Computed values

## monoclinic SrCa2Te2Se in No. 12
mBEEF results
remark: doubtful: it includes the strain energy of another functional's geometry
ΔE_f: -1.97 eV per atom

## tetragonal AgAl2AsSe2 in No. 119
PET-OMat-S (machine-learned potential) results
ΔE_f: -0.55 eV per atom

## cubic MgZrPd2 in No. 225
SevenNet-0 (machine-learned potential) results
ΔE_f: -0.68 eV per atom

## orthorhombic MgZnSe2 in No. 26
MS0 results
remark: doubtful: it includes the strain energy of another functional's geometry
ΔE_f: -1.03 eV per atom

## monoclinic K2Zn2STe2 in No. 12
r2SCAN+D4 results
remark: doubtful: it includes the strain energy of another functional's geometry
ΔE_f: -0.98 eV per atom

## rhombohedral ZrTi2VN4 in No. 160
GGA-PBEsol results
ΔE_f: -1.69 eV per atom

## orthorhombic Ba2BiSb2 in No. 71
GGA-PBEsol results
ΔE_f: -0.88 eV per atom

## orthorhombic Sr2ZrO4 in No. 55
r2SCAN+rVV10 results
ΔE_f: -3.45 eV per atom

## orthorhombic PtGeS in No. 29
PET-MAD-S 1.6 (machine-learned potential) results
ΔE_f: -0.69 eV per atom

## orthorhombic CsRbLi2Hg2Te4 in No. 35
AM05 results
ΔE_f: -0.80 eV per atom

## trigonal CsInTe in No. 156
GGA-PBEsol results
ΔE_f: -0.57 eV per atom

## orthorhombic TaRhIrAl in No. 47
rMS-RPBEl results
ΔE_f: -0.64 eV per atom

## tetragonal TaFe2Rh in No. 139
MACE-MPA-0 (machine-learned potential) results
ΔE_f: -0.16 eV per atom

## cubic NiAlP in No. 216
HSE06 results
ΔE_f: -0.61 eV per atom

## trigonal SrLaPd2As2 in No. 164
SCAN results
remark: doubtful: it includes the strain energy of another functional's geometry
ΔE_f: -1.27 eV per atom

## WTiN in C2/m
HSE06 results
remark: doubtful: it includes the strain energy of another functional's geometry
ΔE_f: -0.72 eV per atom